With r2SCAN+U+rVV10, we obtain for copper molybdenum bromide (CuMoBr₆) (space group R3̄) an atomic volume of 25.1 Å3/atom. Calculations on Ca₃MgFe₂C₆O₁₈ (space group P1̄) with r2SCAN+U shifted to the HSE06 gap yield a photon energy at which the direct absorption coefficient reaches 1 μm⁻¹ of 4.52 eV, a calculated absorption onset relative to the band gap of 0.51 eV, a photon energy at which the direct absorption coefficient reaches 10 μm⁻¹ of 6.43 eV, an absorption coefficient at 589 nm from direct transitions of 0.00 per μm and an ideal PCE at 0.5 μm absorber thickness (direct transitions only) of 0.0 %. With r2SCAN+rVV10, we obtain for NaBrO₂·3H₂O (space group P1̄) an atomic volume of 10.1 Å3/atom. Calculations on C6H10N8O8Zn3 (space group P21/c) with r2SCAN+rVV10 shifted to the HSE06 gap yield a 589 nm refractive index for polarization 16° off the c-axis of 1.52, a n (E ∥ b, λ = 589 nm) of 1.70 and a 589 nm refractive index along an indicatrix axis inclined at 24° to a of 1.74. With r²SCAN, we obtain for Zr₈C₃N₄ (space group C2/m) a plasma frequency of 3.58 eV, a vF,rms of 6.08 ×10⁵ m/s, a resistivity–mean free path product (ρλ) of 24.2 ×10⁻¹⁶ Ω m², a plasma frequency along the direction where it is lowest of 3.42 eV, a largest principal value of ωp of 3.76 eV and a figure of merit ρλ along the optimal transport axis of 21.3 ×10⁻¹⁶ Ω m². With r2SCAN+rVV10, we obtain for C₁₈H₁₄Cl₄N₂O₆ (space group P1̄) a Bader volume averaged over C sites of 9.4 Å^3, a Bader volume averaged over H sites of 3.9 Å^3, a Bader volume averaged over O sites of 17.8 Å^3, a Bader volume averaged over N sites of 13.5 Å^3 and a Bader volume averaged over Cl sites of 28.4 Å^3. With r²SCAN, we obtain for RbV₂O₁₃I₃ (space group Ima2) a c-axis hole effective mass of 0.65 mₑ, a mh* along a of 9.0 mₑ and a mh* along b of 14 mₑ. With r²SCAN, we obtain for the Nb-Pd-Cu compound NbPd₂Cu (space group I4/mmm) a K of 204 GPa. Calculations on the Pt-Au-Ga compound PtAu₂Ga₆ (space group Immm) with r²SCAN yield an electronic DOS at the Fermi energy of 0.38 per eV per atom. With r²SCAN, we obtain for the V-Rh-Zn compound V₂Rh₃Zn (space group P4/mmm) a 400–700 nm absorption cross section per volume of a sphere in water in the small-particle limit of 10 μm²/μm³ and a 700–1350 nm absorption cross section per volume of a sphere in water in the small-particle limit of 3.2 μm²/μm³. With r²SCAN, we obtain for the Ta-Mo-Cr compound Ta₃Mo₂Cr (space group Cmmm) a minimum Ta–Cr interatomic distance of 2.70 angstrom and a minimum Ta–Mo interatomic distance of 2.75 angstrom. With r2SCAN+rVV10, we obtain for Y6Ge2Te3S (space group C2/m) an EFG Vzz (Ge) of -0.79 ×10²¹ V/m², a η of the EFG at Ge of 0.44, a magnitude of the Ge quadrupole coupling constant of 3.75 MHz, a highest-frequency Ge NQR line of 0.616 MHz, an EFG Vzz (S) of -0.85 ×10²¹ V/m² and a η of the EFG at S of 0.96.